According to DFT (PBEsol), the band of the antisymmetric deformation of CH3 bonded to O (2 modes per cell) at the reacting site after the step O-H* + SiMe3(OMe) → O-SiMe2(OMe)* + CH4 on amorphous SiO2 surface with 4.1 OH groups per nm² (cell area 1.5 nm²) (remark: not checked against measurements; one small patch, and a learned potential made the glass; the product may have lower forms) has a surface-normal component of the infrared intensity per cell of 4.0 km/mol.
At the r2SCAN+rVV10 level, the band of the wag of SnH2 bonded to Ge (one mode per cell) at the reacting site after the step SnH4(g) → SnH3* + H* (at neighbouring atoms of two dimers in one row (bare Si and bare Ge)) on clean, 2×1-reconstructed (001) face of silicon (cell area 2.4 nm²) (remark: not checked against measurements; the product may have lower forms) shows a surface-normal component of the infrared intensity per cell of 22 km/mol.